Computed values

ordered Mg<sub>0.375</sub>Cd<sub>0.625</sub>S<sub>0.75</sub>Se<sub>0.25</sub> (#8), neutral missing S atom (v<sub>S</sub>) (site 3 of 6), 32-atom cell by HSE -> theoretical max. energy gap near E<sub>F</sub> 2.313 eV, theoretical E<sub>gap</sub> (HOMO-LUMO) 2.313 eV
Mg<sub>2</sub>HfSnO<sub>6</sub> (#146), neutral missing Mg atom (v<sub>Mg</sub>) (site 1 of 2), 40-atom cell by MS-PBEl -> theoretical max. energy gap near E<sub>F</sub> 3.913 eV, theoretical E<sub>gap</sub> (HOMO-LUMO) 0.079 eV
ordered GeS<sub>0.25</sub>Te<sub>0.75</sub> (#8), Sb-on-Te substitution (Sb<sub>Te</sub>) (site 1 of 4), 1 in 12 by HSE -> theoretical max. energy gap near E<sub>F</sub> 0.409 eV, theoretical E<sub>gap</sub> (HOMO-LUMO) 0.000 eV
ordered Hf<sub>0.5</sub>Zr<sub>0.5</sub>S<sub>2</sub>, neutral missing Zr atom (v<sub>Zr</sub>) in a sheet, 24-atom cell by MS0 -> theoretical max. energy gap near E<sub>F</sub> 1.584 eV, theoretical E<sub>gap</sub> (HOMO-LUMO) 1.584 eV
ordered Mg<sub>0.2</sub>Cd<sub>0.8</sub>S (#82) by HSE -> theoretical max. energy gap near E<sub>F</sub> 2.567 eV, theoretical E<sub>gap</sub> (HOMO-LUMO) 2.567 eV
6H-zinc(II) sulfide (#186), Se-on-Zn substitution (Se<sub>Zn</sub>) (site 2 of 3), 1 in 18 by CAM-B3LYP (remark: doubtful: the cell isn't fully relaxed) -> theoretical max. energy gap near E<sub>F</sub> 5.038 eV, theoretical E<sub>gap</sub> (HOMO-LUMO) 5.038 eV [measured: undoped ZnS (6H, P63mc): band gap 3.84 eV]
GaAl<sub>4</sub>NAs<sub>4</sub> (#8), Se-on-As substitution (Se<sub>As</sub>) (site 1 of 4), 1 in 20 by HSE -> theoretical max. energy gap near E<sub>F</sub> 1.222 eV, theoretical E<sub>gap</sub> (HOMO-LUMO) 0.000 eV
lutetium dititanate (Lu<sub>2</sub>Ti<sub>2</sub>O<sub>7</sub>) (#12), neutral missing O atom (v<sub>O</sub>) (3-fold site), 33-atom cell by DSH -> theoretical max. energy gap near E<sub>F</sub> 3.910 eV, theoretical E<sub>gap</sub> (HOMO-LUMO) 3.310 eV
Li<sub>2</sub>Sn<sub>2</sub>Se<sub>3</sub> (#2), Na-on-Li substitution (Na<sub>Li</sub>), 1 in 10 by HISS+SOC -> theoretical max. energy gap near E<sub>F</sub> 0.556 eV, theoretical E<sub>gap</sub> (HOMO-LUMO) 0.556 eV
cadmium diarsenide (CdAs<sub>2</sub>) (#92) by HSE -> theoretical max. energy gap near E<sub>F</sub> 1.503 eV, theoretical E<sub>gap</sub> (HOMO-LUMO) 1.503 eV [measured: CdAs2 (tetragonal, I4122): band gap 1.0 eV]
TlSnBr<sub>3</sub> (#63), Cl-on-Br substitution (Cl<sub>Br</sub>) (4-fold site), 1 in 18 by GGA-PBEsol -> theoretical max. energy gap near E<sub>F</sub> 1.554 eV, theoretical E<sub>gap</sub> (HOMO-LUMO) 1.554 eV
AlN (F-43m), Co substituting for Al, 1 in 27 by r2SCAN+rVV10 (remark: doubtful: the run may have ended in a false, metastable or unconverged electronic or spin state) -> theoretical max. energy gap near E<sub>F</sub> 1.235 eV, theoretical E<sub>gap</sub> (HOMO-LUMO) 0.000 eV [measured: undoped AlN (zinc blende, F-43m): band gap 5.34 eV (indirect)]
Cs<sub>4</sub>Ti<sub>3</sub>S<sub>14</sub> (#15), Nb-on-Ti substitution (Nb<sub>Ti</sub>) (8-fold site), 1 in 6 by LDA -> theoretical max. energy gap near E<sub>F</sub> 1.030 eV, theoretical E<sub>gap</sub> (HOMO-LUMO) 0.096 eV
HfNAt, P-on-N substitution (P<sub>N</sub>) in a sheet, 1 in 8 by HSE -> theoretical max. energy gap near E<sub>F</sub> 1.743 eV, theoretical E<sub>gap</sub> (HOMO-LUMO) 1.743 eV
Hf<sub>2</sub>SnSSe<sub>5</sub> (#156) by HSE06+D3(BJ) -> theoretical max. energy gap near E<sub>F</sub> 1.140 eV, theoretical E<sub>gap</sub> (HOMO-LUMO) 1.140 eV
copper(I) tetracyanoborate (CuBC<sub>4</sub>N<sub>4</sub>) (#215), Se-on-N substitution (Se<sub>N</sub>), 12.5% Se by HSE (remark: doubtful: the cells may differ in a second way, such as a distortion that only some of them made, so their differences needn't come from the stated change) -> theoretical max. energy gap near E<sub>F</sub> 1.802 eV, theoretical E<sub>gap</sub> (HOMO-LUMO) 1.802 eV
silicon(IV) oxide (SiO<sub>2</sub>) (#9), Br-on-O substitution (Br<sub>O</sub>) (site 2 of 4), 1 in 24 by r2SCAN+D3(BJ)-ATM -> theoretical max. energy gap near E<sub>F</sub> 3.352 eV, theoretical E<sub>gap</sub> (HOMO-LUMO) 1.848 eV [measured: undoped SiO2 (phase not stated): band gap 9.0 eV (300 K)]
ScIn<sub>2</sub>GaO<sub>6</sub> (#8), neutral missing O atom (v<sub>O</sub>) (next to 3 In and 2 Sc), 30-atom cell by HLE17 -> theoretical max. energy gap near E<sub>F</sub> 1.649 eV, theoretical E<sub>gap</sub> (HOMO-LUMO) 1.649 eV
ordered In<sub>1.5</sub>Ga<sub>1.5</sub>BAs<sub>4</sub> (#6) by r2SCANh -> theoretical max. energy gap near E<sub>F</sub> 0.527 eV, theoretical E<sub>gap</sub> (HOMO-LUMO) 0.527 eV
Ga<sub>3</sub>Al<sub>4</sub>P<sub>3</sub>Sb<sub>4</sub> (#8), neutral missing Ga atom (v<sub>Ga</sub>) (next to 4 Sb), 42-atom cell by HSE -> theoretical max. energy gap near E<sub>F</sub> 0.632 eV, theoretical E<sub>gap</sub> (HOMO-LUMO) 0.000 eV
MgGeP<sub>2</sub>O<sub>8</sub> (#12), neutral H interstitial (H<sub>i</sub>), 48-atom cell by r²SCAN (remark: doubtful) -> theoretical max. energy gap near E<sub>F</sub> 3.714 eV
BeHg<sub>2</sub>Te<sub>3</sub> (#156) by HSE -> theoretical max. energy gap near E<sub>F</sub> 0.522 eV, theoretical E<sub>gap</sub> (HOMO-LUMO) 0.522 eV
BCTSe (BaCu<sub>2</sub>SnSe<sub>4</sub>) (#40), Ga-on-Sn substitution (Ga<sub>Sn</sub>), 1 in 4 by HSE -> theoretical max. energy gap near E<sub>F</sub> 1.550 eV [measured: undoped BaCu2SnSe4 (orthorhombic, Ama2): band gap 1.72 eV]
BaMgSiS<sub>4</sub> (#11), Al-on-Mg substitution (Al<sub>Mg</sub>), 1 in 4 by HSE -> theoretical max. energy gap near E<sub>F</sub> 1.602 eV, theoretical E<sub>gap</sub> (HOMO-LUMO) 1.091 eV, net magnetic moment of the simulation cell (spin only) 1 μB, largest atomic spin magnetic moment 0.284 μB